Calculated properties

With r2SCAN meta-GGA, we obtain for La5Ni2As in I4/mcm an absorption of a small sphere in water (400 to 700 nm) of 19 μm²/μm³ and an absorption of a small sphere in water (700 to 1350 nm) of 5.8 μm²/μm³.
Calculations on LaNi₂PSb in P4/nmm with r2SCAN meta-GGA yield an absorption of a small sphere in water (400 to 700 nm) of 18 μm²/μm³ and an absorption of a small sphere in water (700 to 1350 nm) of 6.8 μm²/μm³.
With r2SCAN meta-GGA, we obtain for LaPt₄Sn in F4̄3m an absorption of a small sphere in water (400 to 700 nm) of 12 μm²/μm³ and an absorption of a small sphere in water (700 to 1350 nm) of 4.7 μm²/μm³.
Calculations on CaPdCuZn in R3m with r2SCAN meta-GGA yield an absorption of a small sphere in water (400 to 700 nm) of 31 μm²/μm³ and an absorption of a small sphere in water (700 to 1350 nm) of 7.3 μm²/μm³.
With r2SCAN meta-GGA, we obtain for cubic Laves phase NaPt₂ an absorption of a small sphere in water (400 to 700 nm) of 16 μm²/μm³ and an absorption of a small sphere in water (700 to 1350 nm) of 3.6 μm²/μm³.
With r2SCAN meta-GGA, we obtain for ScHfZn in I4mm an absorption of a small sphere in water (400 to 700 nm) of 15 μm²/μm³ and an absorption of a small sphere in water (700 to 1350 nm) of 6.0 μm²/μm³.
With r2SCAN meta-GGA, we obtain for HfZn3 in P63/mmc an absorption of a small sphere in water (400 to 700 nm) of 15 μm²/μm³ and an absorption of a small sphere in water (700 to 1350 nm) of 5.0 μm²/μm³.
With r2SCAN meta-GGA, we obtain for AlLaPdPt in R3m an absorption of a small sphere in water (400 to 700 nm) of 20 μm²/μm³ and an absorption of a small sphere in water (700 to 1350 nm) of 6.0 μm²/μm³.
Calculations on B33 NiZr with r2SCAN meta-GGA yield an absorption of a small sphere in water (400 to 700 nm) of 13 μm²/μm³ and an absorption of a small sphere in water (700 to 1350 nm) of 4.9 μm²/μm³.
With r2SCAN meta-GGA, we obtain for AgCu₃Sc₄ in P4/mmm an absorption of a small sphere in water (400 to 700 nm) of 27 μm²/μm³ and an absorption of a small sphere in water (700 to 1350 nm) of 9.0 μm²/μm³.
With r2SCAN meta-GGA, we obtain for InS₂Zr in P3̄m1 an absorption of a small sphere in water (400 to 700 nm) of 15 μm²/μm³ and an absorption of a small sphere in water (700 to 1350 nm) of 13 μm²/μm³.
With r2SCAN meta-GGA, we obtain for CrNi₇ in Fm3̄m an absorption of a small sphere in water (400 to 700 nm) of 16 μm²/μm³ and an absorption of a small sphere in water (700 to 1350 nm) of 3.4 μm²/μm³.